When monoclinic C4H8CdO6 in No. 14 is calculated with r²SCAN+rVV10, the electron occupation of the 4d subshell per cadmium atom is 10, the occupied Cd 4d band centre relative to the VBM is -5.76 eV, the electron occupation of the 1s subshell per hydrogen atom is 0.5, the occupied H 1s band centre relative to the VBM is -5.48 eV, the electron occupation of the 2p subshell per carbon atom is 2.5 and the occupied C 2p band centre relative to the VBM is -4.80 eV. We ran r2SCAN meta-GGA on orthorhombic CuHf4Ir3 in No. 25 and found that its minimum hafnium–iridium bond distance d_min is 2.64 angstrom and its minimum iridium–copper bond distance d_min is 2.76 angstrom. We ran r2SCAN meta-GGA on hexagonal CuMgZr in No. 189 and found that its EFG V_zz (Mg) is 0.39 ×10²¹ V/m², its asymmetry parameter η of the Mg EFG tensor is 0.37, its absolute value of eQV_zz/h at the magnesium nucleus is 1.86 MHz, its highest zero-field quadrupole resonance frequency of the Mg nuclei is 0.543 MHz, its EFG V_zz (Zr) is 5.07 ×10²¹ V/m² and its asymmetry parameter η of the Zr EFG tensor is 0.08. We ran r2SCAN meta-GGA on tetragonal La2Pt3RhZn4 in No. 115 and found that its minimum platinum–zinc bond distance d_min is 2.49 angstrom, its minimum rhodium–zinc bond distance d_min is 2.51 angstrom and its minimum lanthanum–zinc bond distance d_min is 3.25 angstrom.